Computed values

Formula & System & Theory & Remark & Vacuum level at the polarization's positive face minus that at its negative face [eV] \\
\hline
vacuum-separated ZrO$_2$ (011) slab containing 8 cation planes and constructed from the non-centrosymmetric orthorhombic structure (space group Pca2_1) & polar axis c, with 1 × (O²⁻ added on the positive face and O²⁻ taken off on the negative face) per 38 Å² cell & r²SCAN on r²SCAN+rVV10 geometries & not checked against measurements; it may have no barrier to the lower form; only metastable & 1.44 \\
vacuum-separated Hf$_{0.5}$Zr$_{0.5}$O$_2$ (011) slab containing 8 cation planes and constructed from the non-centrosymmetric orthorhombic structure (space group Pca2_1) & c as the polar axis, Hf layers alternating with Zr layers, 37 Å² surface cell with 2 H⁺ bound to the negative side and 2 OH⁻ to the positive side & HSE06 on r²SCAN+rVV10 geometries & not checked against measurements; sensitive to the arrangement of H & 0.91 \\